Simulation summary

Within r²SCAN, RuGa3 (P42/mnm) is found to have a formation energy per atom of -0.40 eV atom⁻¹.
Sr2Si5N8 (Pmn21) was studied in derived from a search for surface states (r²SCAN), where its semilocal Eg(surface)/Eg(bulk) equals 72 %.